BaCaMg4Bi4 in P2/m, no. 10; PBE+D3; volume 31.9 Å³ per atom
Ni2GaAs in Pmc21, no. 26, -1% (001) biaxial strain; PBEsol; volume 13.1 Å³ per atom
cubic Mn3Ga in Fm-3m, no. 225, spin-paired calculation; PBEsol; volume 11.1 Å³ per atom
RbCa4AsO3 in P-6m2, no. 187; PBE; volume 25.0 Å³ per atom